* Cs2AgPbBr5Cl (I4mm): rev-vdW-DF2 (remark: doubtful: it includes the strain energy of another functional's geometry) energy of mixing from Cs2AgPbCl6 and Cs2AgPbBr6 in the I4/m structure 2.361 meV/atom